{"formula": "Al8 La3 Sr1", "sg": "P3m1", "xc": "PBEsol", "density of states within about 0.4 eV of the Fermi energy [states/eV per atom]": 0.602}
{"formula": "Ba2 O5 Ti2", "sg": "P4/mmm", "xc": "HLE17", "density of states within about 0.4 eV of the Fermi energy [states/eV per atom]": 0.445}
{"formula": "O4 Sc2 Y1", "sg": "Cmcm", "xc": "HSE06", "density of states within about 0.4 eV of the Fermi energy [states/eV per atom]": 0.121}
{"formula": "CaSc2In3", "sg": "P4/mmm", "xc": "r²SCAN", "density of states within about 0.4 eV of the Fermi energy [states/eV per atom]": 0.631}
{"formula": "NbGe2 (niobium digermanide)", "sg": "P6422", "case": "W substitutional on Nb, 1 out of 9", "xc": "HSE06", "density of states within about 0.4 eV of the Fermi energy [states/eV per atom]": 0.277}
{"formula": "Al1 C1 Sc2 Zr1", "sg": "P4/mmm", "case": "neutral Sc monovacancy, supercell size: 30 atoms", "xc": "PBEsol", "density of states within about 0.4 eV of the Fermi energy [states/eV per atom]": 0.413}
{"formula": "In2 La1 Pd9", "sg": "P4/mmm", "case": "Cd substitutional on In, 1 out of 4", "xc": "HSEsol", "density of states within about 0.4 eV of the Fermi energy [states/eV per atom]": 0.446}
{"formula": "TiPtCuAl", "sg": "F-43m", "case": "neutral Ti-on-Pt antisite, 32-atom cell", "xc": "HSE06", "density of states within about 0.4 eV of the Fermi energy [states/eV per atom]": 0.498}
{"formula": "F1 Mo1 O4 P1", "sg": "C2/c", "xc": "r²SCAN", "density of states within about 0.4 eV of the Fermi energy [states/eV per atom]": 0.212, "near-EF spin polarization [%]": 100, "maximum site-projected spin moment [μ_B]": 1.736}
{"formula": "Ag6 Sn5", "sg": "C2/c", "case": "neutral Sn monovacancy (site 3 of 3), supercell size: 44 atoms", "xc": "r²SCAN", "density of states within about 0.4 eV of the Fermi energy [states/eV per atom]": 0.352}
{"formula": "Hf2Si (dihafnium silicide)", "sg": "I4/mcm", "case": "Au substitutional on Si, 1 out of 8", "xc": "HSE06", "density of states within about 0.4 eV of the Fermi energy [states/eV per atom]": 0.454}
{"formula": "Ag1 Ba5", "sg": "P4/mmm", "xc": "MS-PBEl", "density of states within about 0.4 eV of the Fermi energy [states/eV per atom]": 1.407}